Computed values

Pd2CoTi3Ge3 (Amm2, orthorhombic) | r2SCAN | longest Ti–neighbour distance in the first coordination sphere: 3.412 Å
Al2WTi2 (C2/m, monoclinic), at 15 GPa | r2SCAN | longest Ti–neighbour distance in the first coordination sphere: 3.243 Å | ΔV/V0: -8.346 %
Al8Cu3Ti (C222, orthorhombic) | r2SCAN | longest Ti–neighbour distance in the first coordination sphere: 2.635 Å
Ag3Cu3Ti2 (Pmm2, orthorhombic), under biaxial strain of +1.2% in the (001) plane | r2SCAN | longest Ti–neighbour distance in the first coordination sphere: 2.886 Å | out-of-plane strain normal to (001): -1.051 %
TiAl2 (Pmmn), +0.75% biaxial strain in the (001) plane | r2SCAN | longest Ti–neighbour distance in the first coordination sphere: 3.107 Å | out-of-plane strain normal to (001): -0.401 %
Ti4BC (Imma, orthorhombic) | r2SCAN | longest Ti–neighbour distance in the first coordination sphere: 2.175 Å
Ti3Co2Au3 (P-62m), +3.38% shear strain between [11-20] and [0001] | r2SCAN (remark: doubtful) | longest Ti–neighbour distance in the first coordination sphere: 2.953 Å
HfTi7O16 (P1), -2% uniaxial strain along [001] | r2SCAN | longest Ti–neighbour distance in the first coordination sphere: 2.091 Å | mean transverse normal strain: 0.748 %
W5Ti2 (C2/m, monoclinic), [010] axis strained uniaxially by +1.6% | r2SCAN | longest Ti–neighbour distance in the first coordination sphere: 3.224 Å | mean transverse normal strain: -0.478 %
TiSiGe (P2/c, monoclinic), under biaxial strain of -4.5% in the (010) plane | r2SCAN | longest Ti–neighbour distance in the first coordination sphere: 3.201 Å | out-of-plane strain normal to (010): 1.534 %